C2 Cu4 Mn1 S2 (P1̄) was studied in r2SCAN+rVV10, where its atomic volume equals 14.2 A^3/atom.

Cr1 In2 O3 (Pm) was studied in r2SCAN+U, where its atomic volume equals 14.4 A^3/atom.